Q: What does GFN1-xTB (tight binding) give for tin (I4/mmm)?
A: The lowest ω_opt(Γ) (< 0 if imaginary) is -25.79 cm⁻¹.

Task: estimate the PET-OMat-S (machine-learned potential) result for LiY₃Pd₂Hg₂ (R-3m).
Answer: lowest ω_opt(Γ) (< 0 if imaginary) 38.48 cm⁻¹

Q: What does SevenNet-0 (machine-learned potential) give for In₃Cu₅O₄ (Cm)?
A: The lowest ω_opt(Γ) (< 0 if imaginary) is -26.11 cm⁻¹.

Q: What does Stillinger-Weber (force field) give for a freestanding sheet of molybdenum ditelluride (biaxial strain ε∥ = -0.5%)?
A: The lowest ω_opt(Γ) (< 0 if imaginary) is 116.7 cm⁻¹.

Task: estimate the MACE-MPA-0 (machine-learned potential) result for Li₂CrO₂ (P-3m1).
Answer: lowest ω_opt(Γ) (< 0 if imaginary) -148.1 cm⁻¹

Task: estimate the LDA result for Cd3S2Te (P3m1) (-1% biaxial strain in the (0001) plane).
Answer: lowest ω_opt(Γ) (< 0 if imaginary) 28.98 cm⁻¹

Task: estimate the MACE-MPA-0 (machine-learned potential) result for TiTaC₂ (P4/mmm) (uniaxial [100] strain of +2%, laterally clamped).
Answer: lowest ω_opt(Γ) (< 0 if imaginary) 181.7 cm⁻¹

Q: What does LDA give for trigonal selenium (remark: doubtful: it relaxed to a cell whose proportions differ from the given one's by over 8%)?
A: The lowest ω_opt(Γ) (< 0 if imaginary) is 137.9 cm⁻¹.

Q: What does optB88-vdW give for titanium(IV) sulfide (P-3m1)?
A: The lowest ω_opt(Γ) (< 0 if imaginary) is 126.2 cm⁻¹.

Task: estimate the PET-OMAD-S (machine-learned potential) result for In₂BP₂As (Imm2).
Answer: lowest ω_opt(Γ) (< 0 if imaginary) 70.30 cm⁻¹

Task: estimate the EAM (force field) result for Fe₂CoPt₂Ni₃ (Pmm2).
Answer: lowest ω_opt(Γ) (< 0 if imaginary) 93.59 cm⁻¹

Task: estimate the MACE-MPA-0 (machine-learned potential) result for La₂GaAlS₆ (C2/m).
Answer: lowest ω_opt(Γ) (< 0 if imaginary) -34.68 cm⁻¹